We ran DFT-PBEsol on migration of the aluminum interstitial in zinc-blende ZnS (space group F4̄3m) (path: the lowest for long-range travel, charge +1) (remark: a rival form or path lies close; not checked against measurements) and found that its migration volume (positive if pressure raises the barrier) is 4.4 Å³, its dE_m/dε for in-plane biaxial strain, (001) plane (ε > 0 in tension, min. over orientations) is -20 meV/%, its strain derivative of the migration barrier for biaxial strain in the (001) plane (tensile positive), maximum over orientations is -12 meV/%, its minimum strain derivative of the migration barrier over orientations, uniaxial stress along [110] (tensile strain positive) is -39 meV/% and its maximum strain derivative of the migration barrier over orientations, uniaxial stress along [110] (tensile strain positive) is 27 meV/%.
We ran DFT-HSE06 on germanium-vacancy-assisted migration of germanium-site hafnium in argutite (germania) (path: the lowest for long-range travel along one line, charge -4) (remark: a rival form or path lies close; not checked against measurements) and found that its migration volume (positive if pressure raises the barrier) is 1.5 Å³, its strain derivative of the migration barrier for biaxial strain in the (001) plane (tensile positive) is 85 meV/%, its minimum strain derivative of the migration barrier over orientations, uniaxial stress along [100] (tensile strain positive) is -21 meV/% and its maximum strain derivative of the migration barrier over orientations, uniaxial stress along [100] (tensile strain positive) is 68 meV/%.